formula, space group, case, theory, calculated minimum direct band gap [eV]
CdI2-type NiO₂, -, -, M06-SX, 3.329
ZnBeSe₂, I-42d, cell parameters taken from BeCdSe₂, DD-RSH-CAM, 3.366